We ran DFT-r2SCAN on a C_O-Ti_Ga pair in beta-Ga2O3 (C2/m) (q = -1, sites: O (4 Ga at 1.87–2.07 Å) and Ga (6 O at 1.94–2.07 Å)) (remark: such values missed their lab check, which had only other elements) and found that its Ga 2p E_B(defective) − E_B(pristine) in the initial-state picture for an atom 2.3 Å from the defect centre is -0.59 eV, its Ga 2p E_B(defective) − E_B(pristine) in the initial-state picture for an atom 2.4 Å from the defect centre is -0.62 eV and its Ga 2p E_B(defective) − E_B(pristine) in the initial-state picture for an atom 2.6 Å from the defect centre is -0.90 eV.

We ran DFT-r2SCAN on an In_Ga-Li_Ga pair in GaN (q = -2) (remark: such values missed their lab check, which had only other elements) and found that its initial-state E_B(defective) − E_B(pristine) for Ga 2p, averaged over 4 atoms 2.8 Å from the defect center is -0.98 eV, its initial-state E_B(defective) − E_B(pristine) for Ga 2p, averaged over 2 atoms 3.5 Å from the defect center is -0.93 eV, its Ga 2p E_B(defective) − E_B(pristine) in the initial-state picture for an atom 3.9 Å from the defect centre is -0.94 eV, its initial-state E_B(defective) − E_B(pristine) for Ga 2p, averaged over 2 atoms 4.1 Å from the defect center is -0.91 eV and its initial-state E_B(defective) − E_B(pristine) for Ga 2p, averaged over 2 atoms 4.5 Å from the defect center is -0.93 eV.

When an As_Ga-Te_As pair in GaAs (q = +1) is calculated with DFT-r2SCAN (remark: such values missed their lab check, which had only other elements; one k-point can split like atoms by about 0.3 eV), the initial-state E_B(defective) − E_B(pristine) for Ga 2p, averaged over 3 atoms 3.9 Å from the defect center is 0.29 eV, the initial-state E_B(defective) − E_B(pristine) for Ga 2p, averaged over 4 atoms 4.0 Å from the defect center is 0.30 eV and the initial-state E_B(defective) − E_B(pristine) for Ga 2p, averaged over 3 atoms 4.3 Å from the defect center is 0.18 eV.

We ran DFT-r2SCAN on Cl on P's site in zinc-blende GaP (F-43m) (charge 0) (remark: such values missed their lab check, which had only other elements; one k-point can split like atoms by about 0.3 eV) and found that its Ga 2p E_B(defective) − E_B(pristine) in the initial-state picture for an atom 4.3 Å from the defect centre is 0.06 eV and its initial-state E_B(defective) − E_B(pristine) for P 2p, averaged over 2 atoms 4.6 Å from the defect center is -0.15 eV.